DFT results

We ran vdW-DF3-opt1 on an ultrathin sheet of nickel diselenide (NiSe2) and found that its EA is 5.00 eV.
When Hf2PtS4Se2 [P3m1, #156] is calculated with BEEF-vdW, the K_0 is 27 GPa.